Hg2CdTe2Se (space group Cmc2_1), holes | r²SCAN with spin–orbit coupling (remark: The undoped crystal's own electrons and holes change the coefficient by 10 μV/K or more up to 10¹⁹ per cm³ at 300 K, up to 10²⁰ at 600 K and up to 10²⁰ at 900 K, and the second set's often at heavier doping and lower temperature too. Those values, of which some even have their sign reversed, hang on the gap, and on giving electrons and holes the same relaxation time. r2SCAN can close a real gap. HSE06 gives these bands a gap of 0.25 eV) | Seebeck coefficient at 600 K and a carrier concentration of 1e+18 cm⁻³: -70 μV K⁻¹ | Seebeck coefficient at 600 K and a carrier concentration of 1e+19 cm⁻³: 45 μV K⁻¹ | Seebeck coefficient at 600 K and a carrier concentration of 1e+20 cm⁻³: 175 μV K⁻¹ | Seebeck coefficient at 600 K and a carrier concentration of 1e+21 cm⁻³: 60 μV K⁻¹
calcium pyrotantalate (space group C2/m), CB electrons | r²SCAN with spin–orbit coupling | Seebeck coefficient at 600 K and a carrier concentration of 1e+18 cm⁻³: -782 μV K⁻¹ | Seebeck coefficient at 600 K and a carrier concentration of 1e+19 cm⁻³: -583 μV K⁻¹ | Seebeck coefficient at 600 K and a carrier concentration of 1e+20 cm⁻³: -384 μV K⁻¹ | Seebeck coefficient at 600 K and a carrier concentration of 1e+21 cm⁻³: -180 μV K⁻¹
zinc fluorotitanate (space group R-3), holes | r²SCAN with spin–orbit coupling | Seebeck coefficient at 600 K and a carrier concentration of 1e+18 cm⁻³: 860 μV K⁻¹ | Seebeck coefficient at 600 K and a carrier concentration of 1e+19 cm⁻³: 661 μV K⁻¹ | Seebeck coefficient at 600 K and a carrier concentration of 1e+20 cm⁻³: 463 μV K⁻¹ | Seebeck coefficient at 600 K and a carrier concentration of 1e+21 cm⁻³: 267 μV K⁻¹
Y2S3 (space group Pnma), electrons | r²SCAN with spin–orbit coupling (remark: The undoped crystal's own electrons and holes change the coefficient by 10 μV/K or more up to 10¹⁸ per cm³ at 900 K, and the second set's often at heavier doping and lower temperature too. Those values hang on the gap, and on giving electrons and holes the same relaxation time. r2SCAN usually makes a gap too narrow. HSE06 gives these bands a gap of 1.44 eV) | Seebeck coefficient at 600 K and a carrier concentration of 1e+18 cm⁻³: -490 μV K⁻¹ | Seebeck coefficient at 600 K and a carrier concentration of 1e+19 cm⁻³: -295 μV K⁻¹ | Seebeck coefficient at 600 K and a carrier concentration of 1e+20 cm⁻³: -123 μV K⁻¹
aluminum orthotantalate (space group Pbcn), CB electrons | r²SCAN with spin–orbit coupling | Seebeck coefficient at 600 K and a carrier concentration of 1e+18 cm⁻³: -696 μV K⁻¹ | Seebeck coefficient at 600 K and a carrier concentration of 1e+19 cm⁻³: -498 μV K⁻¹ | Seebeck coefficient at 600 K and a carrier concentration of 1e+20 cm⁻³: -301 μV K⁻¹ | Seebeck coefficient at 600 K and a carrier concentration of 1e+21 cm⁻³: -115 μV K⁻¹
BaZrO3 (space group Imma), holes | HSE06 with spin–orbit coupling | Seebeck coefficient at 600 K and a carrier concentration of 1e+18 cm⁻³: 812 μV K⁻¹ | Seebeck coefficient at 600 K and a carrier concentration of 1e+19 cm⁻³: 614 μV K⁻¹ | Seebeck coefficient at 600 K and a carrier concentration of 1e+20 cm⁻³: 416 μV K⁻¹ | Seebeck coefficient at 600 K and a carrier concentration of 1e+21 cm⁻³: 220 μV K⁻¹
sodium metagermanate (space group Cmc2_1), CB electrons | HSE06 with spin–orbit coupling | Seebeck coefficient at 600 K and a carrier concentration of 1e+18 cm⁻³: -477 μV K⁻¹ | Seebeck coefficient at 600 K and a carrier concentration of 1e+19 cm⁻³: -282 μV K⁻¹ | Seebeck coefficient at 600 K and a carrier concentration of 1e+20 cm⁻³: -112 μV K⁻¹
Bi3In5S12 (space group C2/m), electrons | r²SCAN with spin–orbit coupling | Seebeck coefficient at 600 K and a carrier concentration of 1e+18 cm⁻³: -633 μV K⁻¹ | Seebeck coefficient at 600 K and a carrier concentration of 1e+19 cm⁻³: -435 μV K⁻¹ | Seebeck coefficient at 600 K and a carrier concentration of 1e+20 cm⁻³: -240 μV K⁻¹ | Seebeck coefficient at 600 K and a carrier concentration of 1e+21 cm⁻³: -77 μV K⁻¹